First-principles data

compound & symmetry & functional & cell volume per atom [A^3/atom] \\
\hline
Cu$_3$Pd$_5$ & P4/mmm & GAM & 14.8 \\